Computed values

Calculations on Ag2HfSSe2 (C2/m, no. 12) with MACE-MPA-0 (machine-learned potential) yield a volume per atom of 24.4 Å³ per atom. Calculations on Ag2LiPSe4 (I-4, no. 82) with GW (G₀W₀@r²SCAN) yield a calculated smallest direct gap of 2.234 eV. With r²SCAN-L, we obtain for BaO5PdSr2 (Immm, no. 71) a calculated electronic band gap of 0.00 eV. With r²SCAN-L, we obtain for Br3Np (P63/m, no. 176) (+1.6% isotropic strain within the (0001) plane) a total magnetic moment per atom of 1.00 μ_B/atom. With r²SCAN, we obtain for MgAs2O6 (P-31m) (remark: doubtful) a directionally averaged hole effective mass (harmonic mean) of 3.059 m0. Calculations on CdLi2S2Se2Si (C2, no. 5) with PET-MAD-S 1.6 (machine-learned potential) yield a G_VRH of 18.92 GPa, a VRH-averaged elastic modulus E of 49.26 GPa, a polycrystalline Poisson's ratio ν (Hill average) of 0.302, a longitudinal wave velocity of the polycrystalline aggregate of 4.341 km/s, a polycrystalline transverse sound velocity of 2.312 km/s and a Debye temperature from elastic constants of 274.1 K. With r²SCAN, we obtain for C6GeSi3 (Cm, no. 8) a median optical excitation energy of 7.402 eV. With HSE03, we obtain for AgInOS (P21/c, no. 14) (constrained to the AgGaOS lattice) a calculated smallest direct gap of 1.137 eV and a median optical excitation energy of 5.414 eV. With r²SCAN+rVV10, we obtain for Hf2Se6Sn (C2/m, no. 12) a minimum distance from Hf to its nearest neighbors of 2.636 Å and a distance from Hf to its farthest first-shell neighbor of 2.736 Å. Calculations on VCrAs2 (Pmc21) with HSE06 yield a volume per atom of 14.1 Å³ per atom. Calculations on Cd2Pb2S3Te (P4mm, no. 99) with r²SCAN yield a volume per atom of 26.6 Å³ per atom. With r²SCAN, we obtain for Cu4PtRh3 (P2/m, no. 10) a volume per atom of 13.0 Å³ per atom. With GGA-PBEsol, we obtain for AlAs4Ga2In (Pm, no. 6) (uniaxial strain ε = -1.5% along [100]) a volume per atom of 24.0 Å³ per atom. With SOGGA, we obtain for Cs2MgGe (Cmcm) (on the lattice of Cs2MgPb) a B_0 of 6 GPa. With HSE12s, we obtain for C17H10N5O8Te4 (P-1) a calculated electronic band gap of 0.97 eV. With GGA-PBEsol, we obtain for Mn2Ni5Pt3 (P4/mmm, no. 123) a formation energy from the elements of -0.03 eV/atom. Calculations on IO6PtRb (P-31m, no. 162) with SevenNet-0 (machine-learned potential) yield a polycrystalline transverse sound velocity of 1.633 km/s and a Debye temperature from elastic constants of 210.1 K. Calculations on SnZnSe2 (P3m1) with r²SCAN+D3(BJ) yield a lowest zone-center optical phonon frequency (negative if imaginary) of 19.12 1/cm. With vdW-DF-cx, we obtain for AuGa2PdZr2 (P3m1, no. 156) (25% unlike-species pairs, P3m1 ordering) (remark: doubtful: it includes the strain energy of another functional's geometry) an energy per atom referenced to the P-3m1-ordered phase with 25% unlike pairs of -0.253 meV per atom. Calculations on AgCu2PTe4 (Fmm2, no. 42) with GGA-PBEsol yield a volume per atom of 26.3 Å³ per atom. Calculations on MnSiSr (P4/nmm, no. 129) with GGA-PBEsol yield a formation energy from the elements of -0.31 eV/atom. With r²SCAN, we obtain for GeO4W (Pnna, no. 52) (+2% isotropic strain within the (001) plane) a distance from W to its farthest first-shell neighbor of 2.104 Å and an out-of-plane strain ε_⊥ for the (001) orientation of -1.313 %. Calculations on InN (R3m, no. 160) with PBEsol+D3(BJ) (remark: doubtful: it includes the strain energy of another functional's geometry) yield a formation energy from the elements of -0.09 eV/atom. As measured, InN (P63mc) has a formation enthalpy of -4.2 kcal/mol (298 K). With HSE06, we obtain for CdSSbSc (R3m, no. 160) (remark: doubtful: it includes the strain energy of another functional's geometry) a formation energy from the elements of -0.73 eV/atom.